Computed values

crystal & space group & functional & volume per atom [Å^3/atom] \\
\hline
MgGeO2 & P4mm & PBE+D3(BJ) & 14.8 \\
ZnReS4 & #10 & SevenNet-l3i5 (machine-learned potential) & 17.0 \\